First-principles data

| Crystal | Space group | Theory | Remark | Formation enthalpy [eV/atom] |
|---|---|---|---|---|
| monoclinic AgAu6Fe2 | C2/m, no. 12 | mBEEF | doubtful: it includes the strain energy of another functional's geometry | 0.00 |
| cubic Na3SF | Pm-3m, no. 221 | SevenNet-l3i5 (machine-learned potential) | - | -1.69 |